crystal	symmetry	system	theory	result	measured
CdZnSeTe	Pmm2	-0.8% biaxial strain in the (100) plane	PBE	unit-cell parameter a 4.369 Å; b 4.353 Å; c-axis length 6.168 Å; theoretical density 5.442 g/cm^3; mean distance to the closest neighbouring atom 2.605 Å; minimum distance from Zn to its nearest neighbors 2.544 Å	-
B1 LiH	-	-2% biaxial strain parallel to (111)	PBEsol	unit-cell parameter a 3.923 Å; theoretical density 0.875 g/cm^3; mean distance to the closest neighbouring atom 1.961 Å; minimum distance from H to its nearest neighbors 1.961 Å; longest H–X distance (X = first-shell neighbor) 1.961 Å; (111) out-of-plane strain 0.191 %	unstrained LiH (NaCl type, Fm-3m): a = 4.08 Å (298 K); unstrained LiH (rock-salt, Fm-3m): density 0.8 g/cm³
Rh-Cu-Al compound RhCuAl2	P4/mmm, No. 123	-1% biaxial strain parallel to (001)	PBEsol	unit-cell parameter a 2.942 Å; c-axis length 6.041 Å; theoretical density 7.001 g/cm^3; mean distance to the closest neighbouring atom 2.570 Å; minimum distance from Al to its nearest neighbors 2.569 Å; longest Al–X distance (X = first-shell neighbor) 2.572 Å	-
In5Ga2PAs6	R3m, No. 160	-0.75% biaxial strain parallel to (0001)	PBEsol	unit-cell parameter a 4.169 Å; c-axis length 72.47 Å; theoretical density 5.453 g/cm^3; mean distance to the closest neighbouring atom 2.538 Å; minimum distance from As to its nearest neighbors 2.450 Å; longest As–X distance (X = first-shell neighbor) 2.637 Å	-
NaNbO3	Amm2	-3% uniaxial strain along [010]	PBEsol	unit-cell parameter a 3.929 Å; b 5.427 Å; c-axis length 5.727 Å; theoretical density 4.458 g/cm^3; mean distance to the closest neighbouring atom 2.014 Å; minimum distance from Nb to its nearest neighbors 1.868 Å	unstrained NaNbO3 (natroniobite): density 4.4 g/cm³ (natural mineral, specific gravity)
CuP2SbSe6	P-31c, No. 163	-0.8% biaxial strain parallel to (11-20)	PBE+D3(BJ)	unit-cell parameter a 6.441 Å; c-axis length 12.78 Å; theoretical density 5.180 g/cm^3; mean distance to the closest neighbouring atom 2.324 Å; minimum distance from Se to its nearest neighbors 2.214 Å; longest Se–X distance (X = first-shell neighbor) 2.215 Å	-
Ag2I3	R-3c	at 4 GPa	PBE	unit-cell parameter a 7.232 Å; c-axis length 19.56 Å; theoretical density 6.706 g/cm^3; mean distance to the closest neighbouring atom 2.900 Å; minimum distance from Ag to its nearest neighbors 2.900 Å; longest Ag–X distance (X = first-shell neighbor) 2.928 Å	-
Eu2BO3I	P21/c	-	PBE+U	unit-cell parameter a 4.505 Å; b 9.483 Å; c-axis length 13.08 Å; β (conventional cell) 100.3 degrees	-
WMo3S6Se2	Pm, No. 6	-	r2SCAN+D3(BJ)	unit-cell parameter a 5.542 Å; b 3.203 Å; c-axis length 12.55 Å; theoretical density 6.125 g/cm^3; mean distance to the closest neighbouring atom 2.419 Å; β (conventional cell) 90.02 degrees	-
Y-Ni-Ga compound YNiGa	Pnma, No. 62	-	PBE	unit-cell parameter a 6.899 Å; b 4.305 Å; c-axis length 7.303 Å	-
rutile SnO2	-	-1% biaxial strain parallel to (001)	PBE	unit-cell parameter a 4.784 Å; c-axis length 3.266 Å; theoretical density 6.698 g/cm^3; mean distance to the closest neighbouring atom 2.074 Å; minimum distance from Sn to its nearest neighbors 2.074 Å; longest Sn–X distance (X = first-shell neighbor) 2.093 Å	unstrained SnO2 (cassiterite, P42/mnm): a = 4.754 Å, density 6.95 g/cm³ (single crystal)
CoRh	P4/mmm	at 6 GPa	PBE	unit-cell parameter a 2.639 Å; c-axis length 10.61 Å; theoretical density 10.91 g/cm^3; mean distance to the closest neighbouring atom 2.524 Å; minimum distance from Rh to its nearest neighbors 2.590 Å; longest Rh–X distance (X = first-shell neighbor) 2.686 Å	-
magnesium zinc sulfide MgZn4S5	R3m, No. 160	-	PBE	unit-cell parameter a 3.883 Å; c-axis length 47.66 Å; theoretical density 3.572 g/cm^3; mean distance to the closest neighbouring atom 2.365 Å; minimum distance from S to its nearest neighbors 2.355 Å; longest S–X distance (X = first-shell neighbor) 2.472 Å	-
Ti-Nb-Mo compound TiNb2Mo5	Cm, No. 8	-0.8% biaxial strain parallel to (001)	r2SCAN	unit-cell parameter a 9.496 Å; b 4.470 Å; c-axis length 6.422 Å; theoretical density 9.224 g/cm^3; mean distance to the closest neighbouring atom 2.724 Å; minimum distance from Nb to its nearest neighbors 2.709 Å	-
scandium tantalum vanadium oxide Sc2TaVO8	I-4, No. 82	-2% biaxial strain parallel to (001)	r2SCAN	unit-cell parameter a 4.837 Å; c-axis length 10.70 Å; theoretical density 5.968 g/cm^3; mean distance to the closest neighbouring atom 1.853 Å; minimum distance from O to its nearest neighbors 1.721 Å; longest O–X distance (X = first-shell neighbor) 2.225 Å	-
ZrSnS2Se2	C2, No. 5	-1.5% uniaxial deformation along [010]	PBE	unit-cell parameter a 8.723 Å; b 10.38 Å; c-axis length 6.133 Å; theoretical density 3.598 g/cm^3; mean distance to the closest neighbouring atom 2.467 Å; minimum distance from Se to its nearest neighbors 2.553 Å	-
W3MoS4Se4	Cm, No. 8	-	PBE+D3(BJ)	unit-cell parameter a 25.55 Å; b 3.216 Å; c-axis length 5.567 Å; theoretical density 8.118 g/cm^3; mean distance to the closest neighbouring atom 2.446 Å; β (conventional cell) 102.5 degrees	-
chromium selenide CrSe2	P-3m1, No. 164	-3% biaxial strain parallel to (0001)	rev-vdW-DF2	unit-cell parameter a 3.382 Å; c-axis length 5.832 Å; theoretical density 6.036 g/cm^3; mean distance to the closest neighbouring atom 2.462 Å; minimum distance from Se to its nearest neighbors 2.462 Å; longest Se–X distance (X = first-shell neighbor) 2.462 Å	unstrained CrSe2 (octahedral coordination, P-3m1): a = 3.399, c = 5.915 Å
Hf4ZrCN4	Imm2, No. 44	-	r2SCAN	unit-cell parameter a 3.222 Å; b 4.550 Å; c-axis length 16.10 Å; theoretical density 12.29 g/cm^3; mean distance to the closest neighbouring atom 2.252 Å; minimum distance from C to its nearest neighbors 2.236 Å	-
Co3NiSiPb	P3m1, No. 156	-0.5% uniaxial deformation along [0001]	PBEsol	unit-cell parameter a 3.936 Å; c-axis length 5.704 Å; theoretical density 10.21 g/cm^3; mean distance to the closest neighbouring atom 2.346 Å; minimum distance from Pb to its nearest neighbors 2.610 Å; longest Pb–X distance (X = first-shell neighbor) 3.176 Å	-
iron aluminum hydride Fe3AlH	Pm-3m, No. 221	non-spin-polarized	PBEsol	unit-cell parameter a 3.563 Å; theoretical density 7.176 g/cm^3; mean distance to the closest neighbouring atom 1.929 Å	-
yttrium iron cobalt germanide Y5Fe2Co3Ge	Cmcm, No. 63	-	PBE	unit-cell parameter a 4.144 Å; b 10.19 Å; c-axis length 20.36 Å	-
Cd4Hg2STe5	P3m1, No. 156	+1% uniaxial deformation along [0001]	PBE	unit-cell parameter a 4.604 Å; c-axis length 22.81 Å; theoretical density 6.030 g/cm^3; mean distance to the closest neighbouring atom 2.799 Å; minimum distance from Cd to its nearest neighbors 2.572 Å; longest Cd–X distance (X = first-shell neighbor) 2.867 Å	-
Al2PBr	P-6m2	at 8 GPa	rev-vdW-DF2	unit-cell parameter a 3.580 Å; c-axis length 15.68 Å; theoretical density 3.145 g/cm^3; mean distance to the closest neighbouring atom 2.366 Å; minimum distance from Br to its nearest neighbors 2.373 Å; longest Br–X distance (X = first-shell neighbor) 2.373 Å	-